Simulation summary

According to r²SCAN, Al3GaCu4Y2 (space group P-4m2, #115) has a real permittivity ε′ at 633 nm of -8.1 and an imaginary part of the relative permittivity at 633 nm of 6.9. At the r2SCAN+rVV10 level, Ba2GaBiP (space group P21/m) shows a real permittivity ε′ at 633 nm of 6.9 and an imaginary part of the relative permittivity at 633 nm of 6.2. According to r²SCAN, RuMn2Cr (space group Fm-3m, #225) has a real permittivity ε′ at 633 nm of 1.7 and an imaginary part of the relative permittivity at 633 nm of 18. According to r²SCAN, Zn4Ag3 (space group I4/mmm, #139) has a real permittivity ε′ at 633 nm of -15 and an imaginary part of the relative permittivity at 633 nm of 19. According to r²SCAN, Zr2CBi (space group R-3m) has a real permittivity ε′ at 633 nm of 2.0 and an imaginary part of the relative permittivity at 633 nm of 17. At the r²SCAN level, Pd2La5Ge5 (space group C2/m, #12) shows a real permittivity ε′ at 633 nm of 4.1 and an imaginary part of the relative permittivity at 633 nm of 15. According to r²SCAN, Ni2NbHfSi4 (space group P4mm, #99) has a real permittivity ε′ at 633 nm of 6.4 and an imaginary part of the relative permittivity at 633 nm of 24. At the r²SCAN level, HfZr6Rh2 (space group C2/m) shows a real permittivity ε′ at 633 nm of -4.2 and an imaginary part of the relative permittivity at 633 nm of 24.